First-principles data

## free-standing (100) slab of polar orthorhombic (Pca21) ZrO2 with 6 cation layers, polar axis c, 1×2 cell, bare, doped with 2 Lu for Zr and 1 O vacancy per 51 Å² cell, dopants in the second cation layer
r²SCAN+rVV10 results
remark: not checked against measurements; the doped film is only metastable
ΔE_sol for host + bixbyite Lu2O3 → Lu-doped host + monoclinic ZrO2: 0.481 eV per Lu
ΔE_vac(doped) − ΔE_vac(undoped) with ΔE_vac taken as dopant-side face minus far face: -0.34 eV